| compound | space group | functional | work function [eV] |
|---|---|---|---|
| (211)-oriented PmAg₂Cd surface | Fm3̄m, No. 225 | DFT-r2SCAN | 3.41 |
| (221)-oriented HfRh₃B surface | Pm3̄m, No. 221 | DFT-PBEsol | 4.56 |
| (101)-oriented SrPdAl₆ surface | P4/mmm, No. 123 | DFT-r2SCAN | 3.30 |
| (001)-oriented Y₃IrO surface | Cmcm, No. 63 | r²SCAN+rVV10 | 2.94 |
| (100)-oriented Mg₂ZrIr₃ surface | Cmmm, No. 65 | DFT-PBEsol | 4.46 |
| (023)-oriented Zr₄CuN₂ surface | Cmcm, No. 63 | DFT-r2SCAN | 3.43 |
| (111)-oriented TiNi₂Rh surface | P4/mmm, No. 123 | DFT-r2SCAN | 4.85 |
| (331)-oriented Co₂AlSn surface | Fm3̄m, No. 225 | DFT-r2SCAN | 4.44 |